Calculated properties

amorphous HfO2 on amorphous Al2O3, O atom (bonded to 3 Al at 1.73 to 1.94 Å; 3.7 Å from the defect's centre; 3.7 Å into the amorphous Al2O3 from the interface) at interstitial H (charge -1; 4.7 Å into the amorphous Al2O3 from the interface) in a stack | r²SCAN ΔSCF on HSE06 geometries (remark: atoms' shifts narrowly missed their lab check; one small model of the interface; not converged with the cell's size) | O 1s chemical shift from the average binding energy in the bulk-like region of the amorphous Al2O3 in the absence of the defect: -0.33 eV
clean (111) surface of platinum, O atom (bonded to H and C; donating an H bond to O) of intact adsorbed hexafluoroacetylacetone (enol), surface coverage 0.94 nm⁻² | RPBE ΔSCF on r²SCAN+rVV10 geometries (remark: not checked against measurements) | core-level O 1s binding-energy shift (relative to O bonded to H and C in gaseous Hhfac, after adding the adsorbate-free surface's work function): -2.70 eV
amorphous HfO2 layer between (001)-oriented Ti3AlC electrodes, added O atom (bonded to 1 Al at 1.85 Å, 1 Hf at 2.02 Å and 2 Ti at 2.22 to 2.36 Å; 1.2 Å outside the electrode's outer plane) at interstitial O (1.2 Å outside the electrode's outer plane) in a stack | PBEsol ΔSCF on r²SCAN geometries (remark: atoms' shifts narrowly missed their lab check; one small model of the interface; includes a wider rearrangement of the stack; the stack's own moments are left out; the shift's zero is unsure by a few tenths of an eV) | O 1s XPS peak shift toward higher binding energy relative to the mean line of defect-free a-HfO2 at 3–5.5 Å from the metal: -0.36 eV | initial-state term of ΔEB(O 1s) relative to the mean EB at 3–5.5 Å from the metal in defect-free amorphous HfO2: 0.09 eV | screening part of the O 1s XPS chemical shift, measured from the mean line position 3–5.5 Å away from the metal in amorphous HfO2 with the defect absent: -0.45 eV
α-cristobalite SiO2(101) slab with single (Q3) silanols at a coverage of 4.9 nm⁻², O atom (in C5H5O3Ru; bonded to O and C; one of 2 alike) of the adsorbed product of the step O-Ru(C5H5)* + O3 → O-Ru(C5H5O3)* (earlier: RuCp2 binds at O-H and loses Cp as CpH), surface coverage 0.61 nm⁻² | r²SCAN ΔSCF on r²SCAN+rVV10 geometries (remark: not checked against measurements; the product may have lower forms) | ΔBE(O 1s) vs. O bonded to O in O3(g): -2.64 eV | initial-state part of the O 1s XPS chemical shift relative to oxygen bonded to one neighboring oxygen in O3 vapor: -0.89 eV | ΔBE_final-state(O 1s) relative to O bonded to O in O3(g): -1.75 eV
monoclinic HfO2 (P2_1/c), complex formed by a lutetium-for-hafnium substitution and lithium at an interstitial site (Lu_{Hf}–Li_{i}), charge 0, atom: O with 1 Li at 1.81 Å, 2 Hf at 2.05 to 2.12 Å and 1 Lu at 2.21 Å, 1.8 Å from the defect | r²SCAN ΔSCF (remark: such values missed their lab check) | ΔEB(O 1s) relative to the same site in the perfect lattice: -0.04 eV | O 1s BE shift referenced to the mean over O sites in the pristine host: -0.29 eV | initial-state contribution to the O 1s core-level shift relative to the same site in the perfect crystal: -0.17 eV | final-state contribution to the O 1s core-level shift relative to the same site in the perfect crystal: 0.13 eV
Al2O3 on (0001)-oriented Al0.25Ga0.75N, O atom (bonded to 3 Al at 1.74 to 1.79 Å; 2.9 Å from the defect's centre; 1.2 Å into the amorphous Al2O3 from the interface at the N face (000-1) of Al0.25Ga0.75N) at an N dangling bond (backed by three Al) with S in place of the N (charge 0; 0.7 Å into the Al0.25Ga0.75N from the interface at the N face (000-1) of Al0.25Ga0.75N) in a stack | r²SCAN ΔSCF on HSE06 geometries (remark: atoms' shifts narrowly missed their lab check; one small model of the interface; the glass has partly ordered) | O 1s chemical shift from the average binding energy in the bulk-like region of the amorphous Al2O3 in the absence of the defect: 0.52 eV
amorphous In-Ga oxide (In:Ga = 1:5), O atom (neighbours Ga at 1.83 Å (which has 3 O), Ga at 1.87 Å (4 O), In at 2.22 Å (5 O); 2.12 Å from the defect) at an O vacancy holding one H (charge +1; as H on metal; the missing O was bonded to 1 In and 2 Ga; nearest metals Ga at 1.6 Å, Ga at 2.0 Å, In at 2.5 Å, Ga at 3.3 Å and Ga at 3.6 Å) | HSE06 ΔSCF on r²SCAN geometries (remark: not checked against measurements; a learned potential made the glass; without the cell's charged background, about 0.2 eV higher per unit of positive charge) | O 1s core-level shift (CLS) from the mean O binding energy in the pristine film: 0.31 eV
HfO2 on Si(001), O atom (bonded to 3 Hf at 1.95 to 2.78 Å; 2.6 Å from the defect's centre; 7.2 Å into the amorphous HfO2 from the interface) at an O vacancy (charge +2; 5.3 Å into the amorphous HfO2 from the interface) in a stack | PBEsol ΔSCF on HSE06 geometries (remark: atoms' shifts narrowly missed their lab check; one small model of the interface; includes a wider rearrangement of the stack; atoms move off their sites; the defect has rebonded away from its first site; not converged with the cell's size) | O 1s core-level shift relative to the same atom in the defect-free structure: 0.59 eV | initial-state contribution to the O 1s core-level shift relative to the same atom without the defect: 0.61 eV
nitrided SiO2 on Si(001), O atom (bonded to 2 Si at 1.59 to 1.60 Å with an angle of 168°; 4.0 Å from the defect's centre; 2.9 Å into the amorphous SiO2 from the interface) at a Si dangling bond (backed by three Si, a model of the Pb1 centre) with added F (charge 0; at the interface) in a stack | HSE06 ΔSCF (remark: atoms' shifts narrowly missed their lab check; one small model of the interface) | O 1s core-level shift relative to the same atom in the defect-free structure: -0.08 eV
amorphous In-Ga-O with In:Ga = 1:1, O atom (neighbours Ga at 1.84 Å (which has 4 O), Ga at 2.08 Å (5 O), Ga at 2.18 Å (5 O), In at 2.23 Å (6 O)), sample 8, generated by quenching, no defect introduced | HSE06 ΔSCF on r²SCAN geometries (remark: not checked against measurements; a learned potential made the glass) | O 1s core-level shift (CLS) from the mean O binding energy in the pristine film: -0.23 eV
amorphous HfO2 on monolayer WSe2, O atom (bonded to 2 Hf at 1.97 to 1.98 Å with an angle of 106°; 3.4 Å from the defect's centre; 1.9 Å into the amorphous HfO2 from the interface) at an O vacancy with added F (charge +1; 0.5 Å into the amorphous HfO2 from the interface) in a stack | r²SCAN ΔSCF on HSE06+D3(BJ) geometries (remark: atoms' shifts narrowly missed their lab check; one small model of the interface; includes a wider rearrangement of the stack; atoms move off their sites) | O 1s core-level shift relative to the same atom in the defect-free structure: -0.81 eV
amorphous Ga-Zn oxide (Ga:Zn = 1:1), O atom (of those within 4 Å) whose 1s level changes most at an O vacancy (charge 0) | LAK ΔSCF on r²SCAN geometries (remark: not checked against measurements; a learned potential made the glass; some sites include a lasting rearrangement of the glass) | O 1s ⟨ΔEb⟩ over the 4 sites with bonds to 3 Ga (zero at the mean O binding energy of the film without defects): 0.22 eV | O 1s core-level binding energy shift relative to the O average in the defect-free film, averaged over the 6 sites bonded to 1 Ga and 2 Zn: -0.61 eV | O 1s core-level binding energy shift relative to the O average in the defect-free film, averaged over the 5 sites bonded to 1 Ga and 3 Zn: -0.16 eV
amorphous oxide with a metal composition of In:Ga:Zn = 1:2:1, O atom (neighbours Ga at 1.82 Å (which has 4 O), Ga at 1.85 Å (4 O), In at 2.30 Å (4 O); 3.62 Å from the defect) at an O vacancy (charge 0; the missing O was bonded to 1 In and 3 Ga; nearest metals Ga at 1.4 Å, In at 2.0 Å, Ga at 2.3 Å, Ga at 2.6 Å and Ga at 3.5 Å) | LAK ΔSCF on r²SCAN geometries (remark: not checked against measurements; a learned potential made the glass) | O 1s core-level shift (CLS) from the mean O binding energy in the pristine film: -0.14 eV
HfZrO4 (hafnium zirconium oxide) (Pc), complex formed by a magnesium-for-hafnium substitution and a silicon-for-hafnium substitution (Mg_{Hf}–Si_{Hf}), polar orthorhombic phase, Hf and Zr in alternate (001) planes, charge -2, atom: O with 1 Si at 1.69 Å, 2 Zr at 2.15 to 2.33 Å and 1 Mg at 2.19 Å, 1.7 Å from the defect | HSE06 ΔSCF on r²SCAN geometries (remark: such values missed their lab check) | ΔEB(O 1s) relative to the same site in the perfect lattice: 1.08 eV | O 1s BE shift referenced to the mean over O sites in the pristine host: 0.84 eV
amorphous Al2O3 on β-Ga2O3(-201), O atom (bonded to 2 Al at 1.78 to 1.83 Å and 1 Ga at 2.17 Å; 2.5 Å from the defect's centre; 0.9 Å into the amorphous Al2O3 from the interface) at an O vacancy (charge 0; 1.0 Å into the amorphous Al2O3 from the interface) in a stack | HSE06 ΔSCF (remark: atoms' shifts narrowly missed their lab check; one small model of the interface; the glass has partly ordered) | O 1s core-level shift relative to the same atom in the defect-free structure: -0.16 eV
amorphous form of Ga2O3, O atom (neighbours Ga at 1.78 Å (which has 4 O), Ga at 1.82 Å (4 O); 2.41 Å from the defect) at interstitial H (charge -1; as H on metal; nearest metals Ga at 1.6 Å, Ga at 1.8 Å, Ga at 2.8 Å, Ga at 2.9 Å and Ga at 3.0 Å) | HSE06 ΔSCF on r²SCAN geometries (remark: not checked against measurements; a learned potential made the glass; usually not the lowest form at this charge; without the cell's charged background, about 0.2 eV higher per unit of positive charge) | O 1s core-level shift (CLS) from the mean O binding energy in the pristine film: -1.11 eV
TiN(111)–orthorhombic Hf0.5Zr0.5O2–TiN(111) sandwich structure with its oxygen content raised by 5.6 atoms/nm², O atom (bonded to 1 Mg at 2.09 Å, 2 Zr at 2.12 to 2.22 Å and 1 Hf at 2.12 Å; bonded to the added Mg; 3.8 Å into the orthorhombic Hf0.5Zr0.5O2 from the electrode's outer plane that the polarization points towards) at Mg on Hf's site (3.0 Å into the orthorhombic Hf0.5Zr0.5O2 from the electrode's outer plane that the polarization points towards) in a stack | LAK ΔSCF on r²SCAN geometries (remark: atoms' shifts narrowly missed their lab check; one small model of the interface; the oxide has a head-to-head domain wall; the shift's zero is unsure by a few tenths of an eV) | O 1s CLS referenced to the mean line 3 to 5.5 Å from the electrode in the orthorhombic Hf0.5Zr0.5O2 without the defect: -0.07 eV
amorphous HfO2 on monolayer MoS2, O atom (bonded to 2 Hf at 1.96 to 1.98 Å with an angle of 136°; 3.1 Å from the defect's centre; 2.1 Å into the amorphous HfO2 from the interface) at an O dangling bond (backed by three Hf) (charge -1; 2.0 Å into the amorphous HfO2 from the interface) in a stack | PBEsol ΔSCF on HSE06+D3(BJ) geometries (remark: atoms' shifts narrowly missed their lab check; one small model of the interface) | O 1s chemical shift from the average binding energy in the bulk-like region of the amorphous HfO2 in the absence of the defect: -1.04 eV | ΔE_init(O 1s) relative to the mean binding energy inside defect-free a-HfO2: -0.90 eV | O 1s final-state shift, referenced to the mean peak position in the interior of the pristine amorphous HfO2: -0.14 eV
amorphous In-Zn oxide (In:Zn = 1:5), O atom (neighbours Zn at 2.02 Å (which has 3 O), Zn at 2.11 Å (4 O), In at 2.20 Å (5 O), In at 2.22 Å (5 O); 3.0 Å from the defect) at an O vacancy holding one H (charge +1; as H on metal; the missing O was bonded to 4 Zn; nearest metals Zn at 1.9 Å, Zn at 2.0 Å, Zn at 2.2 Å, Zn at 2.3 Å and Zn at 2.7 Å) | r²SCAN ΔSCF (remark: not checked against measurements; a learned potential made the glass; without the cell's charged background, about 0.2 eV higher per unit of positive charge) | O 1s core-level shift (CLS) from the mean O binding energy in the pristine film: 0.19 eV
amorphous Ga-Zn-O with Ga:Zn = 2:1, O atom (neighbours Ga at 1.79 Å (which has 4 O), Ga at 1.82 Å (4 O), Zn at 2.10 Å (5 O); 3.01 Å from the defect) at an O vacancy (charge +2; the missing O was bonded to 3 Ga; nearest metals Ga at 2.0 Å, Ga at 2.5 Å, Ga at 3.1 Å, Ga at 3.5 Å and Ga at 3.5 Å) | LAK ΔSCF on r²SCAN geometries (remark: not checked against measurements; a learned potential made the glass; without the cell's charged background, about 0.2 eV higher per unit of positive charge) | O 1s core-level shift (CLS) from the mean O binding energy in the pristine film: -0.13 eV
amorphous oxide with a metal composition of In:Ga:Zn = 2:1:1, O atom (neighbours Ga at 1.82 Å (which has 4 O), Zn at 2.08 Å (4 O), Zn at 2.09 Å (4 O), In at 2.26 Å (4 O); 2.1 Å from the defect) at an O vacancy (charge 0; the missing O was bonded to 1 In and 2 Ga; nearest metals In at 1.6 Å, Ga at 1.7 Å, Ga at 2.2 Å, Zn at 3.4 Å and Zn at 3.5 Å) | HSE06 ΔSCF on r²SCAN geometries (remark: not checked against measurements; a learned potential made the glass) | O 1s core-level shift (CLS) from the mean O binding energy in the pristine film: 0.28 eV
rhombohedral LaAlO3, complex formed by a fluorine-for-oxygen substitution and a strontium-for-lanthanum substitution (F_{O}–Sr_{La}), charge 0, atom: O with 2 Al at 1.89 Å, 3 La at 2.57 to 2.76 Å and 1 Sr at 2.61 Å, 2.6 Å from the defect | r²SCAN ΔSCF (remark: such values missed their lab check) | O 1s core-level binding energy shift from the defect-free crystal: -0.08 eV | initial-state term of ΔEB(O 1s) (defective minus perfect crystal): -0.16 eV | ΔEB(O 1s) due to final-state effects (vs. the pristine host): 0.08 eV
hydroxylated hexagonal La2O3(0001), with 10.0 OH per nm², O atom (in CHO2; bonded to C, and to La of the surface; accepting an H bond from O) of the adsorbed product of the step OH* + HCOOH → O2CH* + H2O, coverage 0.83 per nm² | HSE06 ΔSCF on r²SCAN+rVV10 geometries (remark: its lab check passed, but had no case like this; one of several forms of this termination; the surface is metastable, as it has a lower form; the substrate's O line converged slowly; the product may have lower forms; a little less sure, as it converged slowly) | O 1s binding energy shift relative to the substrate peak: 3.89 eV
Si(100)-(2×1) with the dangling bond of every dimer atom saturated by one Cl, O atom (in C13H17HfO; bonded to C and Hf) of reacted Hf(MeCp)2Me(OMe) (split into C13H17ClHfO (with Cl from the slab, with no bond to the surface) and CH3 (on Si)), surface coverage 0.42 nm⁻² | HSE06 ΔSCF on r²SCAN+rVV10 geometries (remark: not checked against measurements; other products may be lower) | core-level O 1s binding-energy shift (relative to O bonded to C and Hf in gaseous Hf(MeCp)2Me(OMe)): -0.42 eV
clean (0001) surface of ruthenium, O atom (bonded to C and Hf, and to Ru of the surface) of intact adsorbed Hf(MeCp)2Me(OMe), surface coverage 0.63 nm⁻² | PBEsol ΔSCF on r²SCAN+rVV10 geometries (remark: not checked against measurements; partly dissociated, with a bond stretched by over 18%; at best metastable, as a reacted form is lower) | core-level O 1s binding-energy shift (relative to O bonded to C and Hf in gaseous Hf(MeCp)2Me(OMe), after adding the adsorbate-free surface's work function): 0.42 eV
a-ZrO2/a-Al2O3 stack, O atom (bonded to 3 Zr at 2.07 to 2.23 Å; 3.2 Å from the defect's centre; 5.9 Å into the amorphous ZrO2 from the other interface) at an O vacancy (charge 0; 5.7 Å into the amorphous ZrO2 from the interface) in a stack | HSE06 ΔSCF (remark: atoms' shifts narrowly missed their lab check; one small model of the interface; includes a wider rearrangement of the stack) | O 1s chemical shift from the average binding energy in the bulk-like region of the amorphous ZrO2 in the absence of the defect: -0.07 eV
pristine (001) facet of m-ZrO2, O atom (in C5H7O2; bonded to C, and to 2 Zr of the surface) of reacted acetylacetone (enol) (split into C5H7O2 (on Zr) and H (on O)), surface coverage 0.93 nm⁻² | HSE06 ΔSCF on r²SCAN+rVV10 geometries (remark: not checked against measurements; the surface is metastable, as it has a lower form; other products may be lower) | O 1s XPS chemical shift from O bound to C in gas-phase acetylacetone (Hacac): 0.75 eV
amorphous oxide with a metal composition of In:Ga:Zn = 3:1:1, O atom (neighbours Ga at 1.84 Å (which has 4 O), Zn at 2.04 Å (5 O), Zn at 2.17 Å (4 O), In at 2.22 Å (4 O); 2.71 Å from the defect) at an O vacancy (charge 0; the missing O was bonded to 2 In and 2 Zn; nearest metals In at 1.6 Å, In at 1.8 Å, Zn at 2.3 Å, Zn at 2.5 Å and Zn at 3.2 Å) | LAK ΔSCF on r²SCAN geometries (remark: not checked against measurements; a learned potential made the glass; includes a lasting rearrangement of the glass) | O 1s core-level shift (CLS) from the mean O binding energy in the pristine film: 0.02 eV
clean InP(110) slab, O atom (bonded to P of the surface) of adsorbed atomic O, surface coverage 0.68 nm⁻² | r²SCAN ΔSCF on r²SCAN+rVV10 geometries (remark: not checked against measurements) | oxygen 1s core-electron binding energy shift (ΔCEBE) from O bonded to 2 H in gaseous H2O: -5.90 eV | initial-state term of ΔEB(O 1s) relative to O attached to 2 H in H2O gas: -1.08 eV | O 1s BE shift due to final-state effects, referenced to O with 2 bonded H neighbors in H2O vapor: -4.82 eV
argutite (GeO2), complex formed by an arsenic-for-germanium substitution and a gallium-for-germanium substitution (As_{Ge}–Ga_{Ge}), charge 0, atom: O with 1 As at 1.80 Å, 1 Ge at 1.92 Å and 1 Ga at 1.97 Å, 1.8 Å from the defect | PBEsol ΔSCF on r²SCAN geometries (remark: such values missed their lab check) | O 1s core-level binding energy shift from the defect-free crystal: 0.04 eV
amorphous oxide with a metal composition of In:Ga:Zn = 3:1:2, O atom (of those within 4 Å) whose 1s level changes most at an O vacancy holding one H (charge -1; with two electrons trapped on metals) | r²SCAN ΔSCF (remark: not checked against measurements; a learned potential made the glass; without the cell's charged background, about 0.2 eV higher per unit of positive charge; most sites may ionize in a larger cell; some sites aren't minima in HSE06; some sites include a lasting rearrangement of the glass; most sites are probably less stable than at charge +1) | average O 1s chemical shift from the mean oxygen binding energy in the defect-free film (22 sites): -0.38 eV | O 1s core-level shift (CLS) from the mean O 1s BE of the defect-free film, minimum across 22 sites: -0.96 eV | highest O 1s core-level shift among 22 sites, relative to the mean O 1s binding energy of the defect-free film: 0.68 eV | O 1s core-level binding energy shift relative to the O average in the defect-free film, averaged over the 4 sites bonded to 2 In and 1 Ga: -0.07 eV | mean shift in O 1s core-electron binding energy (ΔCEBE) across the 3 sites whose first coordination shell is 2 In, 1 Ga and 1 Zn, measured from the O average in the defect-free film: -0.19 eV | O 1s core-level binding energy shift relative to the O average in the defect-free film, averaged over the 3 sites bonded to 2 In and 1 Zn: -0.78 eV
amorphous oxide with a metal composition of In:Ga:Zn = 1:4:1, O atom (neighbours Ga at 1.86 Å (which has 5 O), Ga at 1.87 Å (5 O), Ga at 1.94 Å (5 O); 2.64 Å from the defect) at an O vacancy (charge 0; the missing O was bonded to 1 In, 1 Ga and 1 Zn; nearest metals In at 2.3 Å, Zn at 2.3 Å, Ga at 2.6 Å, Ga at 2.6 Å and Zn at 3.2 Å) | LAK ΔSCF on r²SCAN geometries (remark: not checked against measurements; a learned potential made the glass; it may ionize in a larger cell; includes a lasting rearrangement of the glass) | O 1s core-level shift (CLS) from the mean O binding energy in the pristine film: -0.76 eV